Calculated properties

Crystal	Case	Functional	Remark	Result
the reaction RhO(EtCp)* → Rh(EtCp)* + O* on Rh(111)	-	optB88-vdW//rev-vdW-DF2	this method puts whole depositions too far uphill	reaction energy with each species adsorbed separately -0.25 eV
*CNH → *CN + *H over Mo(110)	-	optB88-vdW//rev-vdW-DF2	not checked against measurements	reaction energy with each species adsorbed separately -0.74 eV
amorphous HfO2 with 6.7 OH per nm²	reaction O-H* + butanal → O-(butanal·H)*, 1.19 nm² cell	HSE06-D3(BJ)//r2SCAN+rVV10	not checked against measurements; includes a surface proton's move; one patch of a glass that a learned potential made; other bonds change too	ΔE_rxn (separated reactants → adsorbed products) -0.75 eV
CH2C(C)CH* → CH2CC* + CH* on the N-terminated ε-TaN(10-11) surface	-	r2SCAN+rVV10//rev-vdW-DF2	not checked against measurements	reaction energy with each species adsorbed separately -1.44 eV
α-Al2O3(0001), hydroxylated, 15.3 bridging OH groups/nm²	reaction O-H* + Hf(NEt2)4 → O-Hf(NEt2)3* + HNEt2 (first ligand exchange), in-plane supercell area 1.37 nm²	HSE06-D3(BJ)//r2SCAN+rVV10	not checked against measurements; other bonds change too	energy of the separated products relative to the separated reactants -1.81 eV
NH2/NH-terminated amorphous Si3N4 (4.3 NH2/nm², 4.3 NH/nm²)	reaction N-H* + SiH3(NiPr2) → N-SiH2(NiPr2)* + H2 (SiH3(NiPr2) = (diisopropylamino)silane), in-plane cell area 1.16 nm²	ωB97M-V//r2SCAN+rVV10	not checked against measurements; its edge-sharing tetrahedra may be unusually reactive; one patch of a glass that a learned potential made; the slab has a lower form	ΔE_rxn (separated reactants → adsorbed products) -0.95 eV; reaction energy between isolated reactants and isolated products -0.90 eV; overall energy change from isolated reactants to isolated products (with annealing of the surface) -1.18 eV; desorption energy of the gaseous by-product 0.05 eV
H-terminated Si(001)-(2×1) except at the reaction site	reaction C(CH3)3* → H* + CH2C(CH3)2(g) (β-hydride elimination; the group's β H atom goes to the Si atom that bore the alkyl) at the two atoms of one dimer (Si-C(CH3)3 and Si-H), in-plane supercell area 2.36 nm²	rev-vdW-DF2//r2SCAN+rVV10	not checked against measurements	reaction energy ΔEr to the isolated products 1.26 eV
wz-CoO(0001) with 5.7 bridging OH nm⁻², as a model of the native oxide on cobalt	reaction Ru(tmm)(CO)3 → C7H5O3Ru* + H* (by C-H scission, and then H2O leaves to the gas, taking the surface's OH with it; Ru(tmm)(CO)3 = tricarbonyl(trimethylenemethane)ruthenium), in-plane cell area 1.40 nm²	r2SCAN+rVV10	not checked against measurements	ΔE_rxn (separated reactants → adsorbed products, surface annealed) -0.23 eV; overall energy change from isolated reactants to isolated products (with annealing of the surface) 1.11 eV; desorption energy of the gaseous by-product 1.34 eV
a-Ta2O5 (4.7 OH/nm²)	reaction Hf(NMe2)4 → HfC8H24N4(H2)* (in which the surface's O-H bond parts, with what it took from the surface in brackets; Hf(NMe2)4 = tetrakis(dimethylamido)hafnium) at a full inhibitor layer of trimethoxy(propyl)silane (bound by Si(nPr)(OMe)3 + H* → SiC5H13O2* + CH4O; 1.6 per nm²), less one molecule per cell,, in-plane cell area 1.27 nm²	r2SCAN+rVV10	not checked against measurements; one patch of a glass that a learned potential made; the slab has a lower form	ΔE_rxn (separated reactants → adsorbed products) -1.94 eV
bond scission of adsorbed CH2CH that gives CH2* and CH* on the Si-terminated (111) surface of CoSi2	-	RPBE//rev-vdW-DF2	not checked against measurements	reaction energy with each species adsorbed separately 1.04 eV
reaction Ir(EtCp)(cod)* + H* → Ir(cod)* + EtCpH* on Ir(111)	EtCpH: 1-ethylcyclopentadiene, cod: 1,5-cyclooctadiene	r2SCAN+rVV10//rev-vdW-DF2	this method puts whole depositions too far uphill	reaction energy with each species adsorbed separately -2.71 eV
elementary step Al(CH3)BrCl* + * → Al(CH3)Cl* + Br* on Al3Ta(110) with Al termination	-	rev-vdW-DF2	this method puts whole depositions too far uphill	reaction energy with each species adsorbed separately 0.39 eV
*CHCHCHCHCH → *CHCHCCHCH + *H on theta-CuAl2(001) (Al-terminated)	-	rev-vdW-DF2	not checked against measurements	reaction energy with each species adsorbed separately 0.14 eV
*SiH3N(CH3)2 → *SiH2N(CH3)2 + *H over W(110)	-	r2SCAN+rVV10//rev-vdW-DF2	not checked against measurements	reaction energy with each species adsorbed separately -0.30 eV
the reaction Ti(CH3CH(CH2)CH3)Br3* → TiBr3* + CH3CH(CH2)CH3* on Al-terminated γ-TiAl(110)	-	RPBE//rev-vdW-DF2	this method puts whole depositions too far uphill; may include the slab's own magnetism	reaction energy with each species adsorbed separately -0.19 eV
the reaction cyclo[CH2CHCHCHCHCH]* → C6H6* + H* on Si-terminated TiSi(210) (axes b < c < a)	-	RPBE//rev-vdW-DF2	not checked against measurements	reaction energy with each species adsorbed separately -0.89 eV
methylated amorphous SiO2 (a model of SiOCH), with 2.8 Si-CH3 and 1.4 OH per nm²	reaction O-H* + SiH2(NEt2)2 → O-SiH2(NEt2)* + HNEt2 (SiH2(NEt2)2 = bis(diethylamino)silane) at a full inhibitor layer of (dimethylamino)trimethylsilane (bound by SiMe3(NMe2) + H* → SiC3H9* + C2H7N; 0.7 per nm²), 1.45 nm² cell	optB88-vdW//r2SCAN+rVV10	not checked against measurements; one patch of a glass that a learned potential made; the slab may have a lower form	reaction energy between isolated reactants and isolated products -0.52 eV
*RuO(OH) → *RuO2 + *H over Ru(10-15)	-	optB88-vdW//rev-vdW-DF2	this method puts whole depositions too far uphill	reaction energy with each species adsorbed separately -0.27 eV
elementary step AlH(CH3)2I* + * → AlH(CH3)2* + I* on Al3Ti(110) with Al termination	-	optB88-vdW//rev-vdW-DF2	this method puts whole depositions too far uphill; a bond is so stretched that an adsorbate may be little more than its pieces	reaction energy with each species adsorbed separately 0.03 eV
on Co(0001), the step SiHOC(CH3)(CHC(CH3)(O))(a) → acac(a) + SiH(a)	acac: acetylacetonate	rev-vdW-DF2	not checked against measurements	reaction energy with each species adsorbed separately 0.20 eV
the reaction CH3CH2CH2CH* → CH3CH2CH2C* + H* on Sc/Si-terminated ScSi(010) (axes c < a < b)	-	rev-vdW-DF2	not checked against measurements; the program warned about an electronic state	reaction energy with each species adsorbed separately -0.19 eV
Pt(111): cyclo[C(CH2)CHCHCHCH]* → cyclo[C(CH2)CCHCHCH]* + H*	-	RPBE//rev-vdW-DF2	not checked against measurements	reaction energy with each species adsorbed separately 0.94 eV
clean Cu(111)	reaction SiH3(nBu) → SiH2(nBu)* + H* (SiH3(nBu) = butylsilane), in-plane cell area 0.88 nm²	rev-vdW-DF2//r2SCAN+rVV10	not checked against measurements	ΔE_rxn (separated reactants → adsorbed products, surface annealed) -0.99 eV
surface reaction SiH3N(CH3)2(a) → SiH2N(CH3)2(a) + H(a) on the Si termination of hexagonal MoSi2(10-11)	-	r2SCAN+rVV10//rev-vdW-DF2	not checked against measurements; the surface itself rearranges	reaction energy with each species adsorbed separately -1.55 eV